Calculated properties

With LDA, we obtain for BTe (Fmm2) (+1.12% shear strain between [010] and [100]) a total energy per atom referenced to zero strain of 0.166 meV/atom and a shear component of the stress tensor of 0.228 GPa. With r²SCAN, we obtain for O₁₂Sc₆W (R-3) (+1.2% biaxial strain in the (0001) plane) a total energy per atom referenced to zero strain of 2.951 meV/atom and a mean in-plane normal stress in the tension-positive convention of 3.734 GPa.